Lu2S2Se (space group Immm) was studied in WC, where its calculated energy gap equals 1.6 eV.

Ti3GeO8 (space group C222) was studied in DFT-r2SCAN, where its polycrystalline transverse sound velocity equals 4.059 km/s and its Debye characteristic temperature from elastic data equals 606.0 K.

Hf3Te2 (space group I4/mmm) was studied in HSE12s, where its near-Fermi-level density of states (DOS, window half-width ≈ 0.4 eV) equals 0.384 states/eV per atom.

Within DFT-PBEsol, SiGe4C (space group P3m1) (at p = 3 GPa) is found to have an average volume per atom of 18 Å³ per atom.

VTe2 (space group P-6m2) was studied in rev-vdW-DF2+U+SOC, where its largest atomic spin magnetic moment equals 1.387 μB and its maximum absolute m_orb over all atomic sites equals 0.035 μB.

Within DFT-r2SCAN, Ta4V2C3 (space group P3m1) is found to have a formation enthalpy of -0.6 eV atom⁻¹.

Within DFT-PBEsol, PbCdSTe (space group Cm) is found to have a bulk elastic modulus of 58 GPa.

InAlS2 (space group I2_12_12_1) was studied in DFT-PBEsol, where its formation enthalpy equals -0.7 eV atom⁻¹.